| compound | space group | case | method | result |
|---|---|---|---|---|
| ZnMnS2 | P3m1, No. 156 | (11-20) surface plane, top layer ZnMnS2, then ZnMnS2 | r²SCAN | filled surface states above valence top 0.17 eV; tensile surface stress averaged over directions 0.2 N/m |
| Cs3(HSeO4)(SeO4) | P21/m | (001) surface, ending in O over Cs | r²SCAN | filled surface states above valence top 0.13 eV; tensile surface stress averaged over directions 0.3 N/m |
| BaPO3F | P21/c, No. 14 | (110) surface plane, top layer F, then O and O | r²SCAN | filled surface states above valence top 0.55 eV; empty surface states below conduction bottom 0.17 eV; tensile surface stress averaged over directions 0.5 N/m |
| ScV3O9 | C2/c, No. 15 | (100) surface plane, top layer half a plane of Sc, then O | r²SCAN | filled surface states above valence top 0.35 eV; tensile surface stress averaged over directions -0.2 N/m |